Computed values

Q: What does r2SCAN give for W_Co at the Si-terminated CoSi₂(111)/Ta-terminated WC-type TaN(0001) coincidence interface (one solute atom per 0.86 nm², matched at 7:12 surface cells, rotated by 10.9°, TaN strained by -2.2% and -2.2%) (remark: not checked against measurements; an idealized interface, with no sites tried inside the TaN; the conductor would break within itself first)?
A: The free-surface segregation energy from its most stable form, off the lattice sites beside an empty Co site, in bulk CoSi2 (negative if bound) (solute on the TaN fracture surface) is 0.69 eV.